Computed values

| Formula | Case | Method | Remark | Result |
|---|---|---|---|---|
| a free-standing (111) film of 3 cation layers cut from polar orthorhombic (Pca21) ZrO2 | polar axis c, 1×2 cell, with 1 × (O²⁻ added on the positive face and O²⁻ taken off on the negative face) per 92 Å² cell | r2SCAN+rVV10 | not checked against measurements; the k-mesh can miss a band edge | electron affinity (from the bulk band edge, polarization's positive face) 2.84 eV; electron affinity (from the bulk band edge, polarization's negative face) 2.72 eV |
| freestanding (100)-oriented Hf$_{0.5}$Zr$_{0.5}$O$_2$ thin film 6 cation layers thick, cut from the ferroelectric orthorhombic Pca2_1 phase | 1 NH$_3$ adsorbed for every 26 Å² of each face, alternately stacked Hf and Zr planes, polar direction parallel to c | one-shot HSE06 on r2SCAN+rVV10 orbitals and geometries | not checked against measurements; sensitive to the arrangement of H; the k-mesh can miss a band edge | electron affinity (from the bulk band edge, polarization's positive face) 1.63 eV; electron affinity (from the bulk band edge, polarization's negative face) 1.86 eV |
| a free-standing (110) film of 4 cation layers cut from non-polar orthorhombic (Pbcn) HfO2 | indexed on a 4.9 × 5.7 × 5.2 Å cell, bare | one-shot HSE06 on r2SCAN+rVV10 orbitals and geometries | not checked against measurements; the k-mesh can miss a band edge | electron affinity (from the bulk band edge, mean of both faces) 1.21 eV |
| a free-standing (100) film of 6 cation layers cut from brookite (Pbca) TiO2 | indexed on a 9.2 × 5.4 × 5.1 Å cell, with 3 H2O taken up on each face per 28 Å² cell | HSE06 on r2SCAN+rVV10 geometries | not checked against measurements; some molecules are loosely bound and turn easily; sensitive to the arrangement of H; the k-mesh can miss a band edge | electron affinity (from the bulk band edge, mean of both faces) 3.74 eV |
| a free-standing (0001) film of 8 cation layers cut from α (corundum, R-3c) Al2O3 | indexed on a 4.8 × 4.8 × 13.0 Å cell, bare | one-shot HSE06 on r2SCAN+rVV10 orbitals and geometries | not checked against measurements; the k-mesh can miss a band edge | electron affinity (from the bulk band edge, mean of both faces) -0.55 eV |
| unsupported 14-cation-layer slab model of the (01$\bar{1}$2) surface of α-Ga$_2$O$_3$ (corundum, R$\bar{3}$c) | indexed with a = 5.0 Å, b = 5.0 Å, c = 13.4 Å, no adsorbates | r2SCAN+rVV10 | not checked against measurements; the k-mesh can miss a band edge | electron affinity (from the bulk band edge, mean of both faces) 3.82 eV |